DFT results

| formula | space group | method | absorptive part ε_2 of the interband dielectric function averaged from 800 to 2500 nm |
|---|---|---|---|
| Ca2Cu3Si | P6_3/mmc | DFT (r2SCAN) | 32 |
| Rh4CuAl5 | P4/mmm | DFT (r2SCAN) | 31 |
| VSeS | R-3m | r2SCAN+rVV10 | 18 |
| Ta2Co3Si | P6_3/mmc | DFT (r2SCAN) | 56 |
| TiCuB | Cmcm | DFT (r2SCAN) | 20 |
| Hf2Co3Ni | R-3m | DFT (r2SCAN) | 46 |
| Ba2Pd2Pt | Immm | DFT (r2SCAN) | 25 |
| Y2MgNi3Ge4 | P-4m2 | DFT (r2SCAN) | 25 |
| Ti5RhIr6 | Immm | DFT (r2SCAN) | 38 |
| LaMgGa3 | Cmcm | DFT (r2SCAN) | 22 |
| Ta2Cr3Ge | R-3m | DFT (r2SCAN) | 49 |
| dimanganese nitride | P4_2/mnm | DFT (r2SCAN) | 15 |
| CaYCu | I4mm | DFT (r2SCAN) | 28 |
| Ca2ScZrSb4 | P2/m | r2SCAN+rVV10 | 16 |
| NbV5Mo2 | I4/mmm | DFT (r2SCAN) | 36 |
| FePt2Cu | P4/mmm | DFT (r2SCAN) | 31 |